Task: estimate the HSE06 result for an atomically thin sheet of Hf2 Se8 Sn1 Zr1 (remark: doubtful: it includes the strain energy of another functional's geometry).
Answer: energy of mixing from HfZrSe4 and HfSnSe4 as such sheets 16.07 meV/atom